First-principles data

Compound & Symmetry & Case & Functional & Remark & E_vac − E_VBM [eV] \\
\hline
NaRuBi2O6 & P21/c & (001) surface, 12.0 Å film & HISS & not the ground state; doubtful: this k-mesh is coarse for a metal & 5.68 \\